## amorphous-phase InGaZnO4, O atom (bonded to 1 Ga and 2 Zn; 2.55 Å from the defect) at an O vacancy holding two H (charge 0; as two H on metals; the missing O was bonded to 2 In, 1 Ga and 1 Zn; nearest metals In at 2.1 Å, Zn at 2.2 Å, Ga at 2.3 Å, In at 2.6 Å and Zn at 3.0 Å)
DFT-r2SCAN results
remark: such values missed their lab check; a learned potential made the glass
¹⁷O quadrupolar coupling constant C_Q: 5.64 MHz
asymmetry parameter η of the electric field gradient tensor: 0.05